Relaxed structures from a DFT study of these cases:
- an O vacancy with 2 N in place of 2 O beside it near the interface of orthorhombic HfO2(100) on amorphous SiO2
- an O vacancy near the interface of orthorhombic HfO2(100) on amorphous SiO2

They can include metastable forms and reference structures, such as a clean host or a free molecule. Learned potentials proposed many of the starting structures, and made any amorphous part.

A periodic cell (Hf50N2O171Si37, charge +1, net moment 1 μB), relaxed in r2SCAN:
260
Lattice="11.2608 0 0 0.0512 11.2991 0 0 0 25.829" pbc="T T T"
O 9.61 7.937 0.008
O 11.141 10.191 0.041
O 6.684 1.025 0.155
O 2.828 5.98 0.177
O 4.903 7.615 0.219
O 9.248 1.845 0.3
O 0.297 6.714 0.334
O 7.206 8.801 0.271
O 4.826 4.082 0.441
O 2.425 10.881 0.399
Hf 2.395 1.796 0.934
Hf 9.051 4.059 0.94
Hf 1.055 4.899 0.934
Hf 3.518 9.253 1.085
Hf 11.227 8.534 1.179
Hf 4.593 5.836 1.262
Hf 6.789 10.639 1.264
Hf 10.411 0.564 1.439
Hf 5.863 2.733 1.358
Hf 8.171 7.335 1.397
O 4.21 1.53 1.791
O 10.843 3.624 1.84
O 8.743 10.649 1.761
O 6.529 6.127 1.871
O 1.823 8.373 1.898
O 2.007 3.347 2.421
O 7.666 3.259 2.422
O 5.303 10.006 2.414
O 0.936 1.038 2.47
O 9.874 7.848 2.55
O 8.843 5.532 2.562
O 4.133 7.837 2.64
O 6.461 0.955 2.739
O 3.236 5.518 2.668
O 10.981 10.139 2.693
O 0.715 6.041 2.947
O 7.466 8.578 3.002
O 9.757 1.554 3.136
O 5.291 3.897 3.059
O 3 10.613 3.051
Hf 4.581 0.456 3.603
Hf 0.255 2.779 3.602
Hf 7.019 5.033 3.622
Hf 2.398 7.246 3.595
Hf 9.226 9.602 3.71
Hf 7.916 1.744 4.021
Hf 3.41 3.995 3.993
Hf 10.252 6.222 3.991
Hf 5.612 8.508 3.952
Hf 1.243 10.782 3.993
O 3.457 1.894 4.469
O 10.274 4.152 4.512
O 5.785 6.438 4.467
O 1.224 8.687 4.506
O 8.063 10.989 4.559
O 9.517 8.017 5.038
O 5.029 10.264 5.035
O 0.487 1.233 5.062
O 7.265 3.493 5.058
O 2.726 5.746 5.102
O 1.645 3.483 5.181
O 8.412 5.749 5.177
O 3.904 7.997 5.232
O 6.145 1.228 5.314
O 10.658 10.278 5.309
O 4.637 4.177 5.72
O 0.143 6.447 5.72
O 6.898 8.734 5.691
O 9.109 1.938 5.8
O 2.42 10.978 5.752
Hf 4.556 6.263 6.23
Hf 2.269 1.743 6.259
Hf 9.055 4.01 6.252
Hf 0.066 8.531 6.264
Hf 6.82 10.789 6.277
Hf 5.828 2.804 6.63
Hf 1.359 5.057 6.606
Hf 8.08 7.34 6.553
Hf 3.619 9.58 6.593
Hf 10.309 0.555 6.66
O 6.386 6.143 7.092
O 1.904 8.433 7.12
O 4.111 1.637 7.159
O 10.88 3.894 7.155
O 8.62 10.71 7.235
O 9.852 7.869 7.614
O 0.832 1.07 7.669
O 7.607 3.352 7.713
O 3.147 5.577 7.657
O 5.383 10.13 7.664
O 1.992 3.32 7.824
O 8.728 5.591 7.775
O 4.27 7.869 7.814
O 10.991 10.118 7.923
O 6.497 1.073 7.96
O 0.768 6.164 8.325
O 7.502 8.451 8.32
O 5.245 3.872 8.398
O 3.053 10.668 8.399
O 9.714 1.634 8.504
Hf 2.512 7.333 8.83
Hf 4.683 0.589 8.909
Hf 0.182 2.83 8.89
Hf 6.915 5.133 8.871
Hf 9.194 9.606 8.906
Hf 10.16 6.26 9.104
Hf 3.412 3.993 9.248
Hf 5.674 8.583 9.228
Hf 7.842 1.914 9.335
Hf 1.241 10.743 9.256
O 5.668 6.508 9.659
O 1.268 8.675 9.675
O 3.476 1.928 9.842
O 10.175 4.203 9.768
O 9.582 8.002 10.149
O 8.312 11.163 10.141
O 0.518 1.204 10.232
O 2.728 5.76 10.209
O 5.133 10.357 10.288
O 1.575 3.475 10.427
O 7.199 3.657 10.401
O 8.35 5.882 10.353
O 6.088 1.358 10.546
O 3.882 8.104 10.489
O 10.754 10.184 10.545
O 11.251 6.378 10.949
O 7.05 8.931 10.855
O 4.562 4.214 11.049
O 2.426 10.917 11.122
O 8.939 2.148 11.201
Hf 4.436 6.327 11.423
Hf 0.157 8.345 11.391
Hf 10.085 0.559 11.484
Hf 2.304 1.676 11.536
Hf 8.957 4.227 11.505
Hf 6.656 10.892 11.509
Hf 8.206 7.495 11.743
Hf 1.302 5.08 11.798
O 6.361 6.374 12.123
Hf 5.797 3.012 12.185
Hf 3.429 9.479 12.214
O 1.837 8.312 12.297
O 10.792 3.822 12.384
N 0.385 1.268 12.681
O 3.999 1.409 12.682
O 9.798 8.415 12.73
O 2.936 5.924 12.763
O 8.802 5.836 12.96
O 5.197 10.427 13.028
O 9.364 10.897 13.029
O 6.454 1.178 13.101
N 1.987 3.339 13.069
O 4.611 7.768 13.131
O 7.435 3.866 13.193
Si 0.384 2.851 13.381
O 7.268 8.356 13.394
Si 6.105 7.282 13.519
O 0.661 5.877 13.595
Si 5.024 0.615 13.715
O 4.672 3.688 13.7
Si 9.859 9.596 13.885
O 2.749 10.072 14.015
Si 7.825 5.195 14.133
Si 2.096 6.237 14.207
O 0.18 9.5 14.243
Si 3.156 3.679 14.304
O 6.538 6.123 14.598
O 11.041 2.797 14.838
O 2.148 7.653 14.937
Si 1.688 9.212 14.867
O 2.778 5.063 15.099
O 8.936 9.506 15.187
O 4.85 0.85 15.309
O 2.899 2.485 15.397
O 8.695 5.009 15.476
O 0.256 0.402 15.938
Si 10.971 1.888 16.161
Si 4.124 1.97 16.302
O 9.586 7.349 16.444
O 1.601 9.592 16.45
O 9.406 1.749 16.528
O 5.029 3.307 16.549
Si 9.385 5.775 16.744
Si 9.123 8.888 16.67
O 10.76 5.009 17.104
Si 0.464 10.542 17.073
O 0.535 2.644 17.322
O 7.452 3.223 17.346
O 10.329 9.737 17.351
O 7.716 9.007 17.492
O 3.689 1.451 17.786
Si 8.619 2.255 17.84
Si 5.987 3.692 17.792
O 8.563 5.661 18.112
Si 11.04 3.802 18.16
O 6.032 5.252 18.251
O 0.891 11.267 18.456
O 7.981 0.984 18.594
O 9.678 3.107 18.738
O 5.534 2.778 19.042
Si 7.016 8.874 18.971
Si 7.317 5.843 19.091
O 5.392 8.975 19.171
Si 4.224 1.866 19.286
O 0.699 4.271 19.368
O 7.32 7.39 19.509
O 1.228 6.864 19.678
Si 8.372 0.139 19.912
O 7.68 10.01 19.907
Si 0.283 10.908 19.916
O 0.452 9.323 20.04
O 9.999 11.261 19.963
O 4.662 0.533 20.068
O 3.264 2.671 20.34
Si 1.161 5.406 20.381
O 2.995 8.729 20.392
O 7.489 5.003 20.456
Si 1.469 8.208 20.552
Si 4.601 8.746 20.59
O 2.637 5.113 20.939
O 0.943 0.413 21.108
O 7.978 1.002 21.195
O 5.079 4.335 21.206
O 5.076 7.393 21.343
Si 3.561 3.892 21.405
Si 4.652 0.168 21.652
Si 6.571 4.603 21.724
O 0.163 5.473 21.659
O 5.014 9.895 21.659
O 1.006 7.913 22.084
O 3.232 0.441 22.317
Si 7.211 1.666 22.413
O 7.188 3.268 22.365
Si 1.659 0.636 22.522
O 5.724 1.044 22.483
O 6.468 5.779 22.835
Si 0.406 6.585 22.814
Si 5.403 6.999 22.879
O 3.361 3.631 23.001
O 1.36 2.107 23.134
O 1.228 10.854 23.647
O 4.044 6.64 23.665
O 10.303 6.718 23.663
O 6.106 8.218 23.714
O 8.053 1.328 23.764
O 1.562 6.18 23.854
Si 2.496 2.808 24.097
Si 2.771 6.917 24.653
O 3.297 1.696 24.939
Si 10.106 6.384 25.247
O 2.601 8.445 25.16
Si 5.831 8.654 25.224
Si 1.129 11.03 25.231
Si 7.881 1.86 25.252
O 1.859 3.536 25.464
O 10.605 4.728 25.496
O 7.39 3.362 25.615
O 5.163 10.074 25.633
O 0.571 1.197 25.767
O 8.565 5.838 25.8

A periodic cell (Hf50N2O171Si37, charge +1, net moment 1 μB), relaxed in r2SCAN:
260
Lattice="11.2608 0 0 0.0512 11.2991 0 0 0 25.829" pbc="T T T"
O 11.143 10.248 0.038
O 6.694 1.091 0.139
O 2.85 6.029 0.159
O 4.919 7.665 0.219
O 9.259 1.912 0.304
O 0.321 6.77 0.318
O 7.225 8.86 0.274
O 4.84 4.148 0.43
O 2.434 10.931 0.396
Hf 2.402 1.858 0.939
Hf 9.062 4.122 0.946
Hf 1.074 4.96 0.93
Hf 3.532 9.297 1.062
Hf 11.238 8.589 1.173
Hf 5.875 2.799 1.35
Hf 4.603 5.891 1.27
Hf 6.795 10.705 1.251
Hf 10.42 0.628 1.44
Hf 8.186 7.393 1.395
O 4.216 1.607 1.793
O 10.854 3.7 1.849
O 8.748 10.718 1.755
O 6.541 6.192 1.868
O 1.839 8.431 1.885
O 7.669 3.332 2.419
O 2.016 3.416 2.427
O 5.308 10.077 2.401
O 0.941 1.114 2.477
O 9.883 7.918 2.546
O 8.85 5.602 2.577
O 4.143 7.905 2.642
O 6.465 1.032 2.721
O 3.227 5.59 2.667
O 10.997 10.204 2.674
O 5.29 3.984 3.05
O 0.717 6.122 2.955
O 7.472 8.635 3
O 9.766 1.626 3.136
O 3.006 10.692 3.056
Hf 4.589 0.532 3.599
Hf 0.262 2.86 3.608
Hf 7.021 5.111 3.63
Hf 2.406 7.319 3.598
Hf 9.231 9.678 3.698
Hf 7.918 1.82 4.011
Hf 3.414 4.076 4.005
Hf 10.259 6.297 4.004
Hf 5.621 8.58 3.951
Hf 1.25 10.862 3.986
O 3.464 1.972 4.482
O 10.285 4.23 4.524
O 5.789 6.511 4.476
O 1.238 8.768 4.503
O 8.046 11.063 4.524
O 9.524 8.096 5.044
O 5.03 10.336 5.024
O 0.496 1.319 5.078
O 7.269 3.571 5.053
O 2.729 5.829 5.115
O 1.654 3.567 5.2
O 8.418 5.825 5.204
O 3.918 8.074 5.246
O 10.653 10.37 5.248
O 6.132 1.31 5.295
O 4.643 4.264 5.727
O 0.144 6.519 5.74
O 6.904 8.805 5.691
O 9.108 2.022 5.789
O 2.415 11.06 5.762
Hf 0.07 8.625 6.245
Hf 2.287 1.827 6.271
Hf 9.066 4.093 6.268
Hf 4.547 6.349 6.251
Hf 6.813 10.866 6.256
Hf 10.329 0.641 6.62
Hf 5.839 2.886 6.623
Hf 1.357 5.141 6.639
Hf 8.078 7.417 6.57
Hf 3.616 9.655 6.605
O 6.385 6.23 7.111
O 1.907 8.484 7.114
O 4.106 1.75 7.194
O 10.888 3.96 7.181
O 8.638 10.795 7.156
O 9.857 7.956 7.63
O 5.377 10.219 7.644
O 0.836 1.165 7.716
O 7.613 3.45 7.698
O 3.151 5.653 7.68
O 8.754 5.688 7.83
O 11.031 10.19 7.789
O 6.5 1.158 7.918
O 2.002 3.391 7.851
O 4.25 7.962 7.861
O 7.479 8.525 8.342
O 5.272 3.946 8.409
O 0.763 6.245 8.373
O 3.039 10.765 8.399
O 9.735 1.736 8.479
Hf 9.198 9.689 8.817
Hf 4.72 0.631 8.914
Hf 0.176 2.894 8.908
Hf 6.919 5.25 8.889
Hf 2.48 7.447 8.864
Hf 3.454 4.068 9.244
Hf 10.16 6.433 9.187
Hf 1.206 10.858 9.216
Hf 7.848 1.975 9.285
Hf 5.657 8.662 9.292
O 5.622 6.569 9.707
O 1.219 8.786 9.656
O 10.312 4.368 9.847
O 8.248 11.246 9.939
O 3.514 1.95 9.973
O 2.724 5.822 10.205
O 9.549 8.155 10.224
O 5.117 10.436 10.242
O 10.636 10.35 10.258
O 0.482 1.315 10.425
O 1.626 3.54 10.393
O 7.243 3.753 10.361
O 8.368 5.986 10.393
O 6.139 1.461 10.541
O 3.849 8.184 10.593
O 6.931 8.898 10.959
O 4.57 4.287 11.059
O 11.275 6.578 11.072
O 2.208 10.88 11.125
O 8.987 2.249 11.159
Hf 0.105 8.709 11.429
Hf 9.792 0.452 11.455
Hf 2.256 1.662 11.509
Hf 8.984 4.308 11.49
Hf 4.396 6.389 11.476
Hf 1.236 5.114 11.578
Hf 6.679 10.904 11.621
Hf 8.185 7.572 11.861
Hf 5.94 3.034 12.033
O 6.336 6.31 12.156
O 1.756 8.384 12.349
Hf 3.311 9.581 12.342
O 10.808 3.962 12.416
O 8.446 10.886 12.497
O 2.661 5.945 12.761
O 3.504 0.825 12.912
O 9.828 8.349 12.857
N 10.9 10.606 12.918
O 6.132 1.217 13.037
O 8.793 5.826 12.989
N 1.914 3.215 13.078
O 5.24 10.285 13.094
O 7.51 3.796 13.174
O 4.549 7.582 13.261
O 4.63 3.284 13.51
Si 6.067 7.133 13.601
O 7.24 8.199 13.567
Si 4.861 0.467 13.762
Si 0.42 3.68 13.761
Si 10.237 9.452 14.022
Si 7.844 5.12 14.142
Si 3.209 3.391 14.232
O 0.695 5.261 14.221
O 2.781 9.775 14.271
Si 2.211 5.955 14.367
O 6.495 5.92 14.632
O 10.982 2.574 14.656
O 0.259 8.838 14.773
O 3.138 4.827 15.02
O 9.091 9.659 15.141
O 2.264 7.307 15.192
Si 1.824 8.881 15.196
O 4.84 0.682 15.376
O 2.9 2.303 15.405
O 8.763 4.95 15.456
O 0.375 0.277 15.921
Si 11.03 1.762 16.064
Si 4.132 1.825 16.335
O 9.463 7.367 16.398
O 9.482 1.595 16.488
O 5.062 3.157 16.518
Si 9.136 8.953 16.613
Si 9.403 5.785 16.715
O 1.741 9.467 16.724
O 10.818 5.066 17.049
O 0.575 2.683 17.126
Si 0.53 10.469 17.132
O 7.5 3.092 17.284
O 7.717 9.128 17.414
O 10.374 9.685 17.383
Si 6.039 3.579 17.736
O 3.689 1.384 17.839
Si 8.7 2.16 17.781
Si 11.097 3.802 18.044
O 8.615 5.57 18.089
O 6.084 5.149 18.158
O 0.779 0.048 18.464
O 8.098 0.918 18.601
O 9.761 3.064 18.621
Si 7.033 8.895 18.89
O 5.581 2.72 19.026
Si 7.329 5.801 19.009
O 5.418 9.019 19.161
Si 4.261 1.834 19.314
O 0.734 4.261 19.283
O 7.305 7.371 19.308
O 1.248 6.854 19.64
Si 8.414 0.084 19.944
O 7.733 9.95 19.895
Si 0.321 10.924 19.943
O 0.568 9.346 19.984
O 4.703 0.52 20.119
O 10.03 11.197 20.118
Si 1.167 5.389 20.33
O 3.305 2.659 20.353
O 7.489 5.051 20.426
O 3.06 8.669 20.399
Si 1.52 8.191 20.52
Si 4.662 8.75 20.59
O 2.638 5.096 20.903
O 1.013 0.44 21.105
O 7.942 0.957 21.193
O 5.091 4.367 21.167
O 5.186 7.404 21.328
Si 3.583 3.904 21.393
O 0.179 5.466 21.621
Si 4.683 0.16 21.702
Si 6.583 4.621 21.692
O 5.039 9.885 21.69
O 1.008 7.912 22.039
O 7.199 3.269 22.297
O 3.266 0.437 22.367
Si 7.224 1.671 22.41
Si 1.694 0.666 22.534
O 5.745 1.043 22.542
O 6.487 5.764 22.84
Si 0.423 6.584 22.779
Si 5.453 7.013 22.877
O 3.397 3.67 22.996
O 1.4 2.146 23.13
O 4.069 6.692 23.637
O 10.328 6.731 23.643
O 6.163 8.219 23.726
O 1.224 10.898 23.653
O 8.091 1.391 23.76
O 1.589 6.207 23.825
Si 2.526 2.857 24.098
Si 2.792 6.957 24.628
O 3.321 1.752 24.953
O 2.622 8.486 25.138
Si 7.898 1.925 25.245
Si 10.127 6.433 25.236
Si 5.857 8.693 25.219
Si 1.134 11.084 25.236
O 1.874 3.589 25.46
O 10.622 4.78 25.499
O 7.405 3.426 25.608
O 5.182 10.117 25.607
O 0.582 1.254 25.77
O 8.584 5.893 25.802
O 9.63 7.986 25.822

A periodic cell (Hf50N2O171Si37, charge +2), relaxed in r2SCAN:
260
Lattice="11.2608 0 0 0.0512 11.2991 0 0 0 25.829" pbc="T T T"
O 11.148 10.233 0.046
O 6.697 1.065 0.149
O 2.84 6.012 0.17
O 4.92 7.651 0.215
O 9.262 1.884 0.308
O 0.311 6.746 0.324
O 7.224 8.84 0.269
O 4.84 4.119 0.439
O 2.437 10.912 0.403
Hf 2.413 1.835 0.932
Hf 9.065 4.094 0.935
Hf 1.068 4.932 0.915
Hf 3.532 9.271 1.048
Hf 11.238 8.567 1.169
Hf 5.884 2.771 1.35
Hf 4.606 5.872 1.252
Hf 6.799 10.678 1.252
Hf 10.427 0.604 1.44
Hf 8.187 7.372 1.387
O 4.222 1.58 1.801
O 10.857 3.672 1.85
O 8.754 10.692 1.763
O 6.542 6.166 1.866
O 1.837 8.414 1.889
O 7.679 3.307 2.42
O 2.024 3.394 2.427
O 5.313 10.062 2.411
O 0.947 1.088 2.487
O 9.884 7.894 2.542
O 8.856 5.576 2.57
O 4.148 7.889 2.634
O 6.479 1.005 2.732
O 3.255 5.57 2.671
O 11 10.181 2.69
O 0.729 6.096 2.954
O 7.475 8.618 2.999
O 9.774 1.599 3.147
O 5.304 3.94 3.063
O 3.011 10.67 3.082
Hf 4.595 0.509 3.598
Hf 0.271 2.83 3.601
Hf 7.027 5.083 3.614
Hf 2.41 7.298 3.582
Hf 9.234 9.653 3.694
Hf 5.621 8.565 3.94
Hf 7.929 1.792 4.01
Hf 3.422 4.047 3.99
Hf 10.264 6.273 3.986
Hf 1.253 10.836 3.995
O 3.471 1.943 4.498
O 10.291 4.202 4.523
O 5.797 6.492 4.468
O 1.24 8.738 4.507
O 8.065 11.039 4.546
O 9.534 8.069 5.034
O 5.039 10.318 5.041
O 0.5 1.294 5.099
O 7.284 3.543 5.055
O 2.737 5.804 5.106
O 1.659 3.541 5.191
O 8.42 5.803 5.186
O 3.92 8.057 5.237
O 6.146 1.284 5.306
O 10.664 10.338 5.288
O 4.652 4.238 5.724
O 0.145 6.491 5.738
O 6.91 8.789 5.69
O 9.117 1.988 5.814
O 2.415 11.032 5.787
Hf 9.072 4.066 6.241
Hf 4.567 6.326 6.219
Hf 0.082 8.589 6.245
Hf 2.292 1.799 6.266
Hf 6.831 10.842 6.26
Hf 8.088 7.399 6.54
Hf 10.334 0.604 6.644
Hf 5.845 2.862 6.611
Hf 1.374 5.115 6.608
Hf 3.633 9.634 6.596
O 6.395 6.212 7.096
O 1.921 8.464 7.113
O 4.115 1.721 7.206
O 10.892 3.936 7.18
O 8.644 10.762 7.197
O 9.859 7.931 7.61
O 7.624 3.43 7.701
O 3.168 5.631 7.661
O 5.393 10.198 7.672
O 0.851 1.128 7.753
O 2.01 3.371 7.827
O 8.756 5.658 7.795
O 4.283 7.939 7.839
O 6.509 1.137 7.935
O 11.026 10.164 7.871
O 7.497 8.499 8.335
O 5.288 3.933 8.398
O 0.782 6.22 8.36
O 3.057 10.721 8.432
O 9.745 1.695 8.532
Hf 2.524 7.406 8.822
Hf 4.727 0.613 8.917
Hf 0.181 2.88 8.88
Hf 6.924 5.243 8.867
Hf 9.208 9.645 8.851
Hf 10.165 6.354 9.115
Hf 3.469 4.043 9.208
Hf 7.831 2.005 9.281
Hf 5.677 8.661 9.275
Hf 1.233 10.814 9.255
O 5.643 6.57 9.693
O 1.274 8.742 9.661
O 10.285 4.324 9.814
O 3.533 1.944 9.948
O 8.309 11.25 10.002
O 2.739 5.796 10.183
O 9.596 8.069 10.164
O 5.143 10.433 10.304
O 1.64 3.499 10.362
O 7.211 3.773 10.368
O 8.371 5.974 10.368
O 10.709 10.252 10.425
O 0.464 1.298 10.483
O 6.159 1.448 10.552
O 3.873 8.163 10.557
O 7.029 8.965 10.901
O 4.559 4.272 11.046
O 8.931 2.289 11.144
O 11.272 6.476 11.068
O 2.278 10.917 11.158
Hf 9.87 0.565 11.322
Hf 4.417 6.367 11.45
Hf 0.155 8.479 11.368
Hf 2.312 1.686 11.515
Hf 8.984 4.328 11.489
Hf 1.299 5.043 11.576
Hf 6.717 10.943 11.61
Hf 8.208 7.582 11.808
Hf 5.952 3.076 12.07
O 6.355 6.343 12.135
O 1.792 8.4 12.338
Hf 3.4 9.546 12.283
O 10.813 3.913 12.376
O 8.509 11.021 12.622
O 2.689 5.974 12.727
O 9.808 8.578 12.737
O 3.601 1.026 12.903
O 8.837 5.894 12.989
O 6.193 1.279 13.063
N 1.935 3.285 13.068
O 5.262 10.369 13.072
O 7.529 3.876 13.171
O 4.569 7.647 13.206
N 9.862 11.213 13.271
O 7.245 8.282 13.471
O 4.675 3.462 13.551
Si 6.089 7.201 13.561
Si 0.415 3.713 13.744
Si 4.9 0.544 13.77
Si 10.009 9.646 13.996
Si 7.877 5.194 14.149
O 0.652 5.326 14.102
Si 3.228 3.505 14.244
O 2.849 9.868 14.182
Si 2.147 6.043 14.306
O 0.257 9.334 14.435
O 6.539 6.027 14.619
O 11.007 2.665 14.705
O 3.062 4.945 15.028
O 2.042 7.446 15.022
Si 1.754 9.054 15.027
O 8.953 9.508 15.187
O 4.851 0.757 15.377
O 2.922 2.399 15.397
O 8.77 4.994 15.47
O 0.35 0.341 15.922
Si 11.006 1.816 16.087
Si 4.137 1.899 16.341
O 9.454 1.66 16.486
O 5.058 3.232 16.546
O 9.58 7.347 16.459
O 1.661 9.5 16.589
Si 9.13 8.895 16.677
Si 9.424 5.771 16.762
O 10.817 5.019 17.085
Si 0.505 10.511 17.104
O 0.575 2.66 17.188
O 7.493 3.143 17.317
O 10.351 9.73 17.351
O 7.726 9.025 17.492
O 3.683 1.425 17.828
Si 8.675 2.181 17.8
Si 6.033 3.623 17.779
Si 11.092 3.772 18.104
O 8.609 5.6 18.123
O 6.083 5.186 18.225
O 0.812 0.013 18.462
O 8.062 0.917 18.58
O 9.743 3.051 18.669
O 5.576 2.728 19.042
Si 7.033 8.86 18.971
Si 7.345 5.803 19.082
O 5.412 8.966 19.177
Si 4.253 1.841 19.315
O 0.738 4.225 19.331
O 7.335 7.359 19.459
O 1.221 6.829 19.647
Si 8.4 0.102 19.932
O 7.701 9.976 19.928
Si 0.309 10.9 19.931
O 0.517 9.316 19.983
O 4.689 0.512 20.102
O 10.021 11.207 20.056
O 3.298 2.66 20.359
Si 1.169 5.372 20.355
O 3.025 8.661 20.378
O 7.514 4.993 20.465
Si 1.488 8.173 20.517
Si 4.623 8.719 20.592
O 2.647 5.103 20.919
O 0.996 0.4 21.109
O 7.973 1.004 21.178
O 5.098 4.351 21.188
O 5.129 7.373 21.34
Si 3.585 3.9 21.401
O 0.178 5.442 21.643
Si 4.674 0.141 21.684
Si 6.586 4.597 21.727
O 5.003 9.862 21.68
O 1 7.897 22.045
O 3.264 0.443 22.357
Si 7.228 1.651 22.416
O 7.177 3.252 22.368
Si 1.689 0.644 22.529
O 5.759 0.995 22.523
Si 0.415 6.571 22.786
O 6.487 5.762 22.852
Si 5.437 6.995 22.882
O 3.389 3.656 23.002
O 1.391 2.12 23.132
O 10.318 6.718 23.646
O 4.066 6.661 23.662
O 6.145 8.215 23.715
O 1.236 10.875 23.657
O 8.092 1.342 23.765
O 1.576 6.194 23.838
Si 2.521 2.832 24.091
Si 2.783 6.935 24.633
O 3.321 1.73 24.951
O 2.615 8.466 25.145
Si 7.902 1.892 25.244
Si 10.121 6.413 25.233
Si 5.856 8.681 25.211
Si 1.139 11.065 25.236
O 1.874 3.565 25.458
O 10.619 4.755 25.493
O 7.409 3.395 25.609
O 5.182 10.101 25.615
O 0.588 1.233 25.778
O 8.582 5.871 25.801
O 9.627 7.968 25.822
